[PBEsol+DMFT] Hf3FeCo2 (space group P-3m1): largest persistent d-electron local moment in the paramagnet = 0.614 μB, largest instantaneous d-electron local moment = 1.717 μB
[BEEF-vdW] FrNa2SbS4 (space group I-42m, #121), substitutional phosphorus impurity at the antimony site (P_Sb), substitution level 1/4 (remark: doubtful: it includes the strain energy of another functional's geometry): ΔE_sub = -0.57 eV
[BLYP] TaCuGe2 (space group P4/nmm, #129), neutral tantalum vacancy (V_Ta), supercell of 32 atoms: density of states within about 0.4 eV of the Fermi energy = 0.274 states/eV per atom
[PBEsol] BaBePH (space group P3m1, #156), (11-20) surface plane, thickness t = 6.0 Å: EA = 2.79 eV